First-principles data

When CsMnAs (space group P4/nmm) is calculated with r2SCAN+rVV10, the elastic tensor component C11 is 66.6 GPa, the elastic tensor component C12 is 4.7 GPa, the elastic tensor component C13 is 15.9 GPa, the elastic tensor component C33 is 28.0 GPa, the elastic tensor component C44 is 17.4 GPa and the elastic tensor component C66 is 29.7 GPa.
We ran r2SCAN on monoclinic Cu2PtO5 (space group C2/c, #15) and found that its volume is 10.2 Å³ per atom.
We ran r2SCAN on tetragonal La2Cu4Ge3As (space group P4mm, #99) and found that its imaginary dielectric function ε2 (interband only) at 3 eV is 14 and its imaginary dielectric function ε2 (interband only) at 5 eV is 10.
When cubic K2BiIO6 (space group Fm-3m, #225) is calculated with r2SCAN, the distance to the convex hull is 0.0 meV per atom, the cohesive energy Ec is 3.40 eV/atom, the density is 5.76 g/cm3 and the formation energy with SOC is -1.102 eV/atom.
We ran r2SCAN on orthorhombic ordered W0.5Mo0.5Ni3 (space group Pmm2, #25) and found that its principal component of the electric field gradient at the tungsten site is 5.67 ×10²¹ V/m², its ηQ(W) is 0.77, its principal component of the electric field gradient at the molybdenum site is -2.26 ×10²¹ V/m², its ηQ(Mo) is 0.52, its Mo quadrupolar coupling constant CQ (absolute value) is 1.20 MHz and its max. NQR freq. (Mo) is 0.344 MHz.
When orthorhombic TiVB3 (space group Cmcm, #63) is calculated with r2SCAN, the imaginary dielectric function ε2 (interband only) at 3 eV is 17 and the imaginary dielectric function ε2 (interband only) at 5 eV is 9.7.
We ran r2SCAN on tetragonal La4PdZn (space group P4/mcc, #124) and found that its Zn 3d orbital occupancy per atom is 9.9 and its mean energy of the filled zinc 3d states measured from the Fermi level is -7.24 eV.
We ran r2SCAN+rVV10 shifted to the HSE06 gap on monoclinic C6H4Cl2 (space group P21/c, #14) and found that its direct absorption onset at α = 1 μm⁻¹ is 5.04 eV, its theoretical onset–gap separation (E_onset − E_gap) is 0.13 eV, its direct absorption onset at α = 10 μm⁻¹ is 5.07 eV, its α_direct at λ = 589 nm is 0.00 per μm and its ideal solar cell efficiency for a 0.5 μm thick absorber with direct absorption only is 0.0 %.